crystal  symmetry  theory  result
BaSnS2  Pm  r²SCAN+rVV10  EFG V$_{zz}$ (Ba) 4.90 ×10²¹ V/m²; electric field gradient asymmetry η at the barium nucleus 0.89; Ba quadrupolar coupling magnitude 28.0 MHz; highest Ba NQR frequency 15.7 MHz; EFG V$_{zz}$ (Sn) -23.0 ×10²¹ V/m²; electric field gradient asymmetry η at the tin nucleus 0.17
monoclinic RbHf$_{2}$Cl$_{9}$  P2/c, monoclinic  r²SCAN+rVV10  EFG V$_{zz}$ (Rb) 0.91 ×10²¹ V/m²; electric field gradient asymmetry η at the rubidium nucleus 0.23; Rb quadrupolar coupling magnitude 2.94 MHz; highest Rb NQR frequency 1.48 MHz; EFG V$_{zz}$ (Hf) 4.03 ×10²¹ V/m²; electric field gradient asymmetry η at the hafnium nucleus 0.70
cubic cadmium pyroantimonate  Fd$\bar{3}$m, cubic  r2SCAN  EFG V$_{zz}$ (Cd) -17.4 ×10²¹ V/m²; electric field gradient asymmetry η at the cadmium nucleus 0.00; EFG V$_{zz}$ (Sb) -1.23 ×10²¹ V/m²; electric field gradient asymmetry η at the antimony nucleus 0.00; Sb quadrupolar coupling magnitude 16.2 MHz; highest Sb NQR frequency 4.85 MHz
matlockite-type strontium fluoroiodide  -  r²SCAN+rVV10  EFG V$_{zz}$ (Sr) 3.89 ×10²¹ V/m²; electric field gradient asymmetry η at the strontium nucleus 0.00; Sr quadrupolar coupling magnitude 28.7 MHz; highest Sr NQR frequency 4.78 MHz; EFG V$_{zz}$ (I) -4.69 ×10²¹ V/m²; electric field gradient asymmetry η at the iodine nucleus 0.00